Computed values

formula; symmetry; case; functional; result
TiMoAlN; P6_3mc; Sb substituting for Mo (Sb_Mo), 1 of 8 replaced; HSEsol; density of states within about 0.4 eV of the Fermi level 0.421 states/eV per atom
LaCoNi; P-6m2; neutral Co on the La site (Co_La), 24 atoms/cell; r2SCAN; "density of states within about 0.4 eV of the Fermi level 0.901 states/eV per atom; spin polarisation near the Fermi level -44.57 %; net spin moment of the cell 14.94 μB; largest spin moment on one atom 2.061 μB"